{"compound": "α-gallia", "space_group": "#167", "system": "substitutional zirconium impurity at the gallium site, +1 charge state, 1 × 10²⁰ defects per cm³, at 300 K within the relaxation time approximation, excluding scattering by free carriers", "method": "HSE06 (partly with r²SCAN force constants) + T-matrix and Boltzmann transport", "remark": "the same calculation in r2SCAN missed its lab check on dopants that give free carriers; the defect's scattering is probably a little low", "frequency below which phonons carry 50% of the heat [THz]": 2.5, "phonon MFP Λ at κ_cum/κL = 50% [nm]": 58}
{"compound": "zincblende gallium(III) arsenide", "system": "substitutional lithium impurity at the gallium site, -2 charge state, 1 × 10²⁰ defects per cm³, at 300 K within the relaxation time approximation, excluding scattering by free carriers", "method": "PBEsol (partly with r²SCAN force constants) + T-matrix and Boltzmann transport", "remark": "the same calculation in r2SCAN missed its lab check on dopants that give free carriers; the defect's scattering is probably a little low; the change in the bonds probably reaches beyond the atoms calculated; from a small supercell, whose images affect the defect strongly", "frequency below which phonons carry 50% of the heat [THz]": 1.2, "phonon MFP Λ at κ_cum/κL = 50% [nm]": 240}
{"compound": "wurtzite aluminum nitride", "space_group": "#186", "system": "substitutional carbon impurity at the aluminum site, RTA at 300 K, 1×10²⁰ cm⁻³ defects in the -1 charge state, C displaced from the lattice site on relaxation, without phonon–carrier scattering", "method": "r²SCAN + T-matrix and Boltzmann transport", "remark": "this method missed its lab check on dopants that give free carriers; the defect's scattering is probably a little low", "frequency below which phonons carry 50% of the heat [THz]": 3.4, "phonon MFP Λ at κ_cum/κL = 50% [nm]": 570}
{"compound": "4H-SiC", "space_group": "P63mc", "system": "Ca on Si's site, 4H polytype, quasi-cubic (k) Si site, charge +1, 3 unpaired electrons, no free-carrier scattering, 1e20 defects/cm³, 300 K, relaxation-time approximation", "method": "r²SCAN + T-matrix and Boltzmann transport", "remark": "this method missed its lab check on dopants that give free carriers; the defect's scattering is probably a little low; leaves out scattering by the defect's spin or reorientation", "frequency below which phonons carry 50% of the heat [THz]": 2.6, "phonon MFP Λ at κ_cum/κL = 50% [nm]": 1100}
{"compound": "diamond (carbon)", "system": "substitutional nitrogen, -1 charge state, 1 × 10²⁰ defects per cm³, at 300 K within the relaxation time approximation, excluding scattering by free carriers", "method": "r²SCAN + T-matrix and Boltzmann transport", "remark": "this method missed its lab check on dopants that give free carriers", "frequency below which phonons carry 50% of the heat [THz]": 7.3, "phonon MFP Λ at κ_cum/κL = 50% [nm]": 1000}
{"compound": "diamond cubic silicon", "system": "substitutional sulfur, +2 charge state, 1 × 10²⁰ defects per cm³, at 300 K within the relaxation time approximation, excluding scattering by free carriers", "method": "PBEsol (partly with r²SCAN force constants) + T-matrix and Boltzmann transport", "remark": "the same calculation in r2SCAN missed its lab check on dopants that give free carriers; from a small supercell, whose images affect the defect strongly", "frequency below which phonons carry 50% of the heat [THz]": 1.9, "phonon MFP Λ at κ_cum/κL = 50% [nm]": 940}
{"compound": "beta-silicon nitride", "space_group": "#176", "system": "substitutional carbon impurity at the nitrogen site, 2c (on the threefold axis) N site, neutral, 1 unpaired electron, 1e20 defects/cm³, 300 K, relaxation-time approximation", "method": "PBEsol (partly with r²SCAN force constants) + T-matrix and Boltzmann transport", "remark": "the same calculation in r2SCAN missed its lab check; leaves out scattering by the defect's spin or reorientation; this method makes the pure crystal's conductivity far too high", "frequency below which phonons carry 50% of the heat [THz]": 4.5, "phonon MFP Λ at κ_cum/κL = 50% [nm]": 220}
{"compound": "cubic indium(III) phosphide", "space_group": "#216", "system": "interstitial aluminum, +3 charge state, 1 × 10²⁰ defects per cm³, at 300 K within the relaxation time approximation, excluding scattering by free carriers", "method": "r²SCAN + T-matrix and Boltzmann transport", "remark": "this method missed its lab check on dopants that give free carriers; the defect's scattering is probably a little low", "frequency below which phonons carry 50% of the heat [THz]": 0.98, "phonon MFP Λ at κ_cum/κL = 50% [nm]": 810}
{"compound": "bixbyite indium sesquioxide", "system": "substitutional copper impurity at the indium site, S6-symmetric In site, neutral, 2 unpaired electrons, 1e20 defects/cm³, 300 K, relaxation-time approximation", "method": "HSE06 (partly with r²SCAN force constants) + T-matrix and Boltzmann transport", "remark": "the same calculation in r2SCAN missed its lab check; leaves out scattering by the defect's spin or reorientation", "frequency below which phonons carry 50% of the heat [THz]": 1.5, "phonon MFP Λ at κ_cum/κL = 50% [nm]": 120}
{"compound": "zincblende aluminium phosphide", "system": "substitutional tantalum impurity at the aluminum site, defect conc. 1E20/cm³, zero charge, 2 unpaired e⁻, temp. 300 K, relaxation-time approx.", "method": "PBEsol (partly with r²SCAN force constants) + T-matrix and Boltzmann transport", "remark": "the same calculation in r2SCAN missed its lab check; leaves out scattering by the defect's spin or reorientation", "frequency below which phonons carry 50% of the heat [THz]": 3.6, "phonon MFP Λ at κ_cum/κL = 50% [nm]": 65}
{"compound": "wurtzite GaN", "space_group": "P63mc", "system": "interstitial O, charge +1, 1 unpaired electron, no free-carrier scattering, 1e20 defects/cm³, 300 K, relaxation-time approximation", "method": "PBEsol (partly with r²SCAN force constants) + T-matrix and Boltzmann transport", "remark": "the same calculation in r2SCAN missed its lab check on dopants that give free carriers; the defect's scattering is probably a little low; leaves out scattering by the defect's spin or reorientation; from a small supercell, whose images affect the defect strongly", "frequency below which phonons carry 50% of the heat [THz]": 2.0, "phonon MFP Λ at κ_cum/κL = 50% [nm]": 800}
{"compound": "cassiterite (stannic oxide)", "system": "substitutional carbon impurity at the oxygen site, charge state +4, off-site C (interstitial–vacancy-like), free-carrier scattering neglected, defect concentration 1×10²⁰ cm⁻³, 300 K, RTA", "method": "r²SCAN + T-matrix and Boltzmann transport", "remark": "this method missed its lab check on dopants that give free carriers; the defect's scattering is probably a little low", "frequency below which phonons carry 50% of the heat [THz]": 2.7, "phonon MFP Λ at κ_cum/κL = 50% [nm]": 20}
{"compound": "corundum (aluminium oxide)", "system": "substitutional vanadium impurity at the aluminum site, RTA at 300 K, q = -1, S = 3/2, n_def = 1×10²⁰ cm⁻³, without phonon–carrier scattering", "method": "PBEsol (partly with r²SCAN force constants) + T-matrix and Boltzmann transport", "remark": "the same calculation in r2SCAN missed its lab check on dopants that give free carriers; the defect's scattering is probably a little low; leaves out scattering by the defect's spin or reorientation", "frequency below which phonons carry 50% of the heat [THz]": 4.4, "phonon MFP Λ at κ_cum/κL = 50% [nm]": 51}
{"compound": "c-boron nitride", "system": "substitutional phosphorus impurity at the nitrogen site, charge state 0, defect concentration 1×10²⁰ cm⁻³, T = 300 K, within the RTA", "method": "HSE06 (partly with r²SCAN force constants) + T-matrix and Boltzmann transport", "remark": "the same calculation in r2SCAN missed its lab check", "frequency below which phonons carry 50% of the heat [THz]": 7.5, "phonon MFP Λ at κ_cum/κL = 50% [nm]": 480}
{"compound": "ZnInGaO4", "space_group": "R3m", "system": "Zr on Ga's site, ordered model, charge +1, no free-carrier scattering, 1e20 defects/cm³, 300 K, relaxation-time approximation", "method": "HSE06 (partly with r²SCAN force constants) + T-matrix and Boltzmann transport", "remark": "the same calculation in r2SCAN missed its lab check on dopants that give free carriers; the defect's scattering is probably a little low; the real, disordered material conducts heat much less well", "frequency below which phonons carry 50% of the heat [THz]": 1.8, "phonon MFP Λ at κ_cum/κL = 50% [nm]": 180}
{"compound": "rutile GeO2", "space_group": "P42/mnm", "system": "In on Ge's site, charge -1, no free-carrier scattering, 1e20 defects/cm³, 300 K, relaxation-time approximation", "method": "r²SCAN + T-matrix and Boltzmann transport", "remark": "this method missed its lab check on dopants that give free carriers; the defect's scattering is probably a little low", "frequency below which phonons carry 50% of the heat [THz]": 3.9, "phonon MFP Λ at κ_cum/κL = 50% [nm]": 63}
{"compound": "zincblende GeSi", "space_group": "#216", "system": "substitutional gallium impurity at the germanium site, ordered cell, defect charge -1, defect density 1e20 cm⁻³, relaxation time approximation at 300 K, scattering by free carriers not included", "method": "HSE06 (partly with r²SCAN force constants) + T-matrix and Boltzmann transport", "remark": "the same calculation in r2SCAN missed its lab check on dopants that give free carriers; the real, disordered material conducts heat much less well", "frequency below which phonons carry 50% of the heat [THz]": 2.0, "phonon MFP Λ at κ_cum/κL = 50% [nm]": 950}
{"compound": "cubic boron arsenide", "system": "substitutional fluorine impurity at the arsenic site, charge state +1, 1 unpaired electron, off-center F, free-carrier scattering neglected, defect concentration 1×10²⁰ cm⁻³, T = 300 K, RTA", "method": "r²SCAN + T-matrix and Boltzmann transport", "remark": "this method missed its lab check on dopants that give free carriers; leaves out scattering by the defect's spin or reorientation", "frequency below which phonons carry 50% of the heat [THz]": 1.7, "phonon MFP Λ at κ_cum/κL = 50% [nm]": 710}
{"compound": "α-germanium", "system": "substitutional lead, charge state 0, defect concentration 1×10²⁰ cm⁻³, T = 300 K, within the RTA", "method": "HSE06 (partly with r²SCAN force constants) + T-matrix and Boltzmann transport", "remark": "the same calculation in r2SCAN missed its lab check", "frequency below which phonons carry 50% of the heat [THz]": 0.99, "phonon MFP Λ at κ_cum/κL = 50% [nm]": 750}